First-principles data

Within r2SCAN+rVV10, a bilayer of GaSe-type Ga2SSe (S-Ga-Ga-Se from the bottom) on ZrS2 with its upper layer shifted 5/6 of the cell's long diagonal from AbC CbbC stacking (site letters ordered from the bottom, upper-case letters for anions, strained to a shared in-plane lattice, AbC AccA configuration at 1/3) (remark: not checked against measurements) is found to have an energy relative to AbC AccA stacking of 46.13 meV per unit cell, an interlayer distance between facing atomic planes of 3.438 angstrom and a dipole potential step (upper vacuum relative to lower vacuum) of 307.2 mV.

a bilayer of GaSe-type GaInS2 (S-Ga-In-S from the bottom) on HfSe2 in AbC CbbC stacking (stacking sequence read from the bottom up, capital letters denote anions, lattice-matched by strain) was studied in optB86b-vdW (remark: not checked against measurements; sensitive to the choice of valence shells), where its energy relative to AbC AccA stacking equals 76.01 meV per unit cell and its interlayer distance between facing atomic planes equals 3.670 angstrom.